α-cristobalite SiO2(101) with 4.9 single silanols per nm², reaction O-AlEt2* + H2O2 → O-AlEt(OOH)* + C2H6 (co-reactant's ligand exchange; following O-H* + AlEt3 → O-AlEt2* + C2H6; the grafted Al is bonded to one O and one OH of the surface), 1.63 nm² cell
functional: transition-state theory on HSE06-D3(BJ)//r²SCAN+rVV10 with a ωB97M-V cluster correction
remark: r2SCAN+rVV10 missed its lab check on barriers
log10 surface reaction rate constant (s⁻¹, from the adsorbed state, 300 °C): 5.2
log10 surface reaction rate constant (s⁻¹, from the adsorbed state, 400 °C): 6.3

otherwise clean Ge(001)-2×1, reaction SH* → S* + H* (decomposition of an adsorbed fragment; the group's H moves to a surface Ge atom that is bonded to its site, and its S atom bonds to a surface Ge atom that is two bonds from its site) at neighbouring atoms of two dimers in one row (Ge-SH and Ge-H), 2.56 nm² cell
functional: transition-state theory on rev-vdW-DF2//r²SCAN+rVV10
remark: r2SCAN+rVV10 missed its lab check on barriers; a state with two lone dangling bonds may have a lower, spin-polarized form
log10 k (k in s⁻¹) at 300 °C: 2.9
log10 k (k in s⁻¹) at 400 °C: 4.3
log10 k (k in s⁻¹) at 500 °C: 5.3